First-principles data

When the dissociation of adsorbed HCOOH into adsorbed COOH and H on Rh(111) with 1.9 preadsorbed Cp ligands per nm² (A = 1.57 nm²) is calculated with optB88-vdW//rev-vdW-DF2 (remark: not checked against measurements; an adsorbed state may be short-lived), the reaction energy (each species adsorbed separately) is -0.63 eV.

We ran rev-vdW-DF2 on Al(N(CH₃)₂)F* ⟶ Al(N(CH₃)₂)* + F* over the Al termination of D023-type ZrAl₃(110) (remark: this method puts whole depositions too far uphill) and found that its reaction energy (each species adsorbed separately) is 0.47 eV.